Computed values

When a Si atom (bonded to 3 Cl and Si, and to N of the surface) of intact adsorbed Si2Cl6 on Si(100)-(2×1), with one NH2 and one H on each dimer, and every NH2 on the same side of the row (coverage 0.85 per nm²) is calculated with HSE06 ΔSCF on r2SCAN+rVV10 geometries (remark: its lab check passed, but had no case like this), the core-level Si 2p3/2 binding energy (from the vacuum level of the adsorbate-free surface, calibrated to one measured line) is 106.88 eV and the core-level Si 2p3/2 binding-energy shift (relative to the substrate's own line) is 3.52 eV.
When a surface Si atom (bonded to 3 N, and to N of the adsorbate; 0.2 Å below the adsorbate-free surface's top heavy atom; Si-N 1.73 to 1.76 Å, Si-adsorbate N 1.85 Å) beside intact adsorbed Ta(NMe2)5 on clean (0001) surface of β-Si3N4 (areal coverage of 0.67 per square nanometer) is calculated with PBEsol ΔSCF on r2SCAN+rVV10 geometries (remark: its lab check passed, but had no case like this; the surface is metastable, as it has a lower form; at best metastable, as a reacted form is lower), the core-level Si 2p3/2 binding energy (from the vacuum level of the adsorbate-free surface, calibrated to one measured line) is 107.29 eV and the core-level Si 2p3/2 binding-energy shift (relative to the substrate's own line) is 0.56 eV.